Computed values

| Crystal | Space group | Method | Mean bond length between the Cs site and its 12 nearest neighbours [Å] |
|---|---|---|---|
| RbCsAu₆S₄ | Cm | GGA-PBE | 3.854 |